Computed values

LiGaCl4 (P21/c), gap: G0W0
functional: the Bethe-Salpeter equation (on r2SCAN's bands)
binding energy of the lowest singlet exciton by the Bethe-Salpeter equation: 1.582 eV
height of the first bright exciton above the lowest singlet: 146 meV
separation of the lowest singlet from the first that isn't dark: 14 meV
total oscillator strength of the first bright exciton: 0.14 per nm³
best-polarised oscillator strength of the first bright exciton: 0.4 per nm³
height of the lowest singlet exciton above the lowest triplet: 366.0 meV

Ni3ZnGa2 (P6/mmm, hexagonal)
functional: DFT (r2SCAN)
volume: 13.9 Å³/atom

Ta3AsSe3 (P63/m, hexagonal)
functional: DFT-PBEsol
net moment: 0.00 μB/atom

LiCaSb (P63/mmc, hexagonal)
functional: DFT (r2SCAN)
energy of formation: -1.08 eV/atom

CaRhBN (P4/nmm, tetragonal)
functional: DFT-PBEsol
logarithmic mean energy of the phonons that couple: 19.6 meV
London penetration depth without defects: 50 nm
coherence length without defects: 754 nm
spread of the superconducting gap over the Fermi surface: 102 %
product of λ and the phonons' mean square energy: 399 meV²

MgGa2I8 (C2/m, monoclinic)
functional: r2SCAN+rVV10
net moment: 0.00 μB/atom

CaPdAs (P-6m2, hexagonal)
functional: DFT (r2SCAN)
least plasma energy over polarisations: 3.47 eV
share of sunlight that a flat surface absorbs: 48 %
plasmonic quality −ε1/ε2 at 633 nm: 0.00
reflectance at 633 nm: 32 %
transmittance of daylight through a film 10 nm thick: 53 %

NiCuAl2Si2 (P-4m2)
functional: DFT (r2SCAN)
phonon-limited resistivity at 300 K: 5.4 μΩ cm